Computed values

We ran r²SCAN+U on Na2FeO4 (Cmcm) and found that its energy offset ΔE to the next same-spin valence band is 0.35 eV.

When monoclinic Zn3Mn3(AsO4)4 (P21/c) is calculated with r²SCAN+U, the energy offset ΔE to the next same-spin valence band is 0.00 eV.

We ran DFT (r2SCAN) on orthorhombic LaNpN3 (Pnma) and found that its energy offset ΔE to the next same-spin valence band is 0.00 eV.

When rhombohedral La2CoGeO6 (R-3) is calculated with r²SCAN+U, the energy offset ΔE to the next same-spin valence band is 0.01 eV.

When trigonal Ra3CoNb2O9 (P-3m1) is calculated with r²SCAN+U, the energy offset ΔE to the next same-spin valence band is 0.01 eV.

When rhombohedral LiCa3OsO6 (R-3c) is calculated with DFT (r2SCAN), the energy offset ΔE to the next same-spin valence band is 0.00 eV.

When tetragonal K2AgVCl6 (I4/m) is calculated with r²SCAN+U+rVV10, the energy offset ΔE to the next same-spin valence band is 0.01 eV.

When monoclinic Na3Ni2FeO6 (C2/m) is calculated with r²SCAN+U, the energy offset ΔE to the next same-spin valence band is 0.04 eV.

When orthorhombic Mg3MnTe4 (Pmn21) is calculated with r²SCAN+rVV10, the energy offset ΔE to the next same-spin valence band is 0.01 eV.

We ran DFT (r2SCAN) on Nd3CoAlS7 (P63) and found that its energy offset ΔE to the next same-spin valence band is 0.02 eV.

We ran r²SCAN+U on monoclinic CsFeF3 (C2/c) and found that its energy offset ΔE to the next same-spin valence band is 0.00 eV and its energy distance to the opposite-spin VBM is 0.19 eV.

When AgFe2GaTe4 (I-42m) is calculated with r²SCAN+rVV10, the energy offset ΔE to the next same-spin valence band is 0.69 eV.

We ran r²SCAN+U on rhombohedral Ca3Fe2W2O12 (R3m) and found that its energy offset ΔE to the next same-spin valence band is 0.04 eV.

We ran r²SCAN+rVV10 on KNa2CeCl8 (P2/m) and found that its energy offset ΔE to the next same-spin valence band is 0.46 eV.

When tetragonal CsAcW2O7 (P4/mmm) is calculated with r²SCAN+U, the energy offset ΔE to the next same-spin valence band is 0.00 eV.

We ran r²SCAN+U on cubic Mg3Cr2Si3O12 (Ia-3d) and found that its energy offset ΔE to the next same-spin valence band is 0.00 eV.